Calculated properties

LiCN in Pnma, #62 was studied in HSE06 (remark: doubtful), where its hole effective mass (harmonic mean over directions) equals 4.532 m₀.
Within r2SCAN, CsInZnSe2 in Cmme (remark: doubtful) is found to have an electron effective mass m* of 0.22 m₀.
Within mBEEF, Mn$_2$Fe$_3$Al$_4$ in P$\bar{3}$m1, #164 (remark: doubtful: the cells may be in different spin or electronic states, so their differences needn't come from the stated change) is found to have a DOS within ~0.2 eV of E$_F$ of 0.493 states/eV per atom, a spin polarization P close to the Fermi level of -6.85 % and a largest local magnetic moment (spin contribution) of 3.124 μ_B.
Within TASK, HfH2S2 in C2/m (remark: doubtful) is found to have a hole effective mass (harmonic mean over directions) of 0.440 m₀.
Sc2SiO in R-3m was studied in r2SCAN, where its density equals 3.764 g/cm^3, its average nearest-neighbour interatomic distance equals 2.377 Å, its unit-cell edge length a equals 3.221 Å, its lattice parameter c equals 19.74 Å and its average O-site bond length (6 nearest neighbors) equals 2.256 Å.
AlAsS$_2$ in P2/c, #13 (at 1.5 GPa) was studied in r2SCAN, where its unit-cell edge length a equals 7.898 Å, its lattice parameter b equals 3.391 Å, its lattice parameter c equals 5.886 Å, its density equals 3.614 g/cm^3, its average nearest-neighbour interatomic distance equals 2.393 Å and its min. As–1NN distance equals 2.511 Å.
Sb$_5$Se$_2$ in I4/mmm, #139 was studied in rVV10, where its volume equals 30.5 Å3/atom.
Ti$_2$SiBiTe$_2$ in P$\bar{4}$m2, #115 was studied in rVV10, where its DOS within ~0.2 eV of E$_F$ equals 0.567 states/eV per atom, its polycrystalline shear modulus in the Voigt-Reuss-Hill approximation equals 35.13 GPa, its E$_{Hill}$ equals 91.40 GPa, its elastic stiffness c11 equals 113.9 GPa, its elastic stiffness c12 equals 70.95 GPa and its elastic stiffness c13 equals 44.54 GPa.
Zr$_4$HfC$_4$ in I4/m, #87 was studied in PBEsol, where its min. optical phonon freq. at Γ (imag. as negative) equals 133.1 cm^-1.
Within MS0, Cd3SnSe2Te2 in P4mm (remark: doubtful: it includes the strain energy of another functional's geometry) is found to have a formation energy of -0.34 eV per atom.
Within PET-OMAD-S (machine-learned potential), Ca4NiSe6 in R-3c is found to have a bulk elastic modulus of 38 GPa.
Within PBEsol, BaSrCu$_3$O$_5$ in Pm, #6 is found to have a volume of 13.9 Å3/atom.
Within GLLB-SC, SrO2 in C2/c (+2.25% shear strain between [010] and [001]) (remark: doubtful: the differences between the cells may be largely numerical noise or rounding) is found to have an electron effective mass m* of 1.36 m₀.
Within r2SCAN, Ni$_4$AgSn$_2$Sb in I4/mmm, #139 is found to have a formation energy of 0.25 eV per atom.
Within HSE06, MgTiCl6 in R-3 is found to have a volume of 22.9 Å3/atom.
Within r2SCAN, NiAgGa4 in P4/mmm (-1% uniaxial strain along [001]) is found to have a DOS within ~0.2 eV of E$_F$ of 0.332 states/eV per atom and a uniaxial stress (+ tensile, − compressive) of -0.536 GPa.